Calculations on HfV<sub>2</sub>In (P4/mmm, No. 123) (at the lattice parameters of HfZr<sub>2</sub>In) with SCAN yield a magnetization M of 1.14 Bohr magnetons per atom.

With DFT (LDA), we obtain for NiAuCo<sub>3</sub>In (P-6m2, No. 187) a magnetization M of 0.77 Bohr magnetons per atom.

Calculations on HfMn<sub>2</sub>AsP (P4/nmm, No. 129) with PBEsol+SOC yield a magnetization M of 0.50 Bohr magnetons per atom.

Calculations on Cr<sub>2</sub>Cu<sub>5</sub>Ni (I4/mmm, No. 139) (at the lattice parameters of Cr<sub>2</sub>Co<sub>5</sub>Ni) with r2SCAN+rVV10 yield a magnetization M of 1.09 Bohr magnetons per atom.

Calculations on A-type Gd<sub>2</sub>O<sub>3</sub> with HLE17 yield a magnetization M of 2.80 Bohr magnetons per atom.

Calculations on hexagonal Al3CeCo2 (P6/mmm) with DFT-PBEsol yield a magnetization M of 0.09 Bohr magnetons per atom.

Calculations on CmO<sub>2</sub> (Fm-3m, No. 225) (-1.5% biaxial strain in (111), no Poisson relaxation) with PBEsol+SOC yield a magnetization M of 1.86 Bohr magnetons per atom.

With r2SCAN+D3(BJ), we obtain for NdOI (P4/nmm, No. 129) (remark: doubtful: the cell isn't fully relaxed) a magnetization M of 1.00 Bohr magnetons per atom.